Calculated properties

* AlRu2Sr2(010) [Cmce]: DFT (r2SCAN) E_vac − EF 2.59 eV
* magnesium wolframate (MgWO4) [F-43m]: DFT (r2SCAN) CBM effective mass 2.93 mₑ
* AuRh2Nd2Si3 [Amm2]: DFT (r2SCAN) (remark: 4f levels left out) computed VBM–CBM gap 0.00 eV
* GaAs with 10% GaP, doped with 10^16.2 cm⁻³ Be, grown at 800 °C with anion share 0.5: VASP (PBEsol with hybrid band edges) log₁₀ of the free-hole density nh in cm⁻³ 16.19, log10 of the compensating charge density in e/cm³ 13.71, base-10 logarithm of the equilibrium solubility in cm⁻³ 19.98, supersaturation (μ − μ_sat) -1.44 eV